DFT results

Task: estimate the r²SCAN+rVV10 result for LaBi(100) on top of AlAs(110) (remark: this method failed a lab check: work of separation).
Answer: work of separation per unit area 0.652 J/m2